Computed values

The reaction O-H* + VOCl3 → O-VCl3(OH)* (addition across a double bond) on α-cristobalite SiO2(101) with 4.9 single silanols per nm² (1.63 nm² cell) was studied in r2SCAN+rVV10, where its q_Bader of the reacting V atom at the TS equals 2.14 e.